[PET-OMat-S (machine-learned potential)] tetragonal TiRuNiAl in P4mm, no. 99: lowest q = 0 optical phonon frequency ν_opt (minus sign if imaginary) = 165.1 cm⁻¹
[HSE06] orthorhombic silicon disulfide, external pressure of 2 GPa: calculated energy gap = 3.39 eV
[LAK] tetragonal Hf4NbN5 in I4/mmm, no. 139 (remark: doubtful: it includes the strain energy of another functional's geometry): E_f = -1.64 eV/atom
[PBEsol] monoclinic HgMnTe2 in Cm, no. 8: mh* (harmonic average over directions) = 0.432 m_e, maximum spin magnetic moment on a single atom = 4.088 μ_B
[r2SCAN] monoclinic Pb3ZrTi2O9 in Pm, no. 6, applied [100]–[010] shear of +1.5% (remark: doubtful): mh* (harmonic average over directions) = 0.559 m_e
[MACE-MPA-0 (machine-learned potential)] tetragonal Pb2GaNbO6 in P4/mmm, no. 123: lowest q = 0 optical phonon frequency ν_opt (minus sign if imaginary) = -131.1 cm⁻¹
[SevenNet-0 (machine-learned potential)] orthorhombic ZrSi2O6 in C222, no. 21: E_f = -2.93 eV/atom
[r2SCAN] rhombohedral strontium orthovanadate in R-3m, no. 166: maximum spin magnetic moment on a single atom = 0.000 μ_B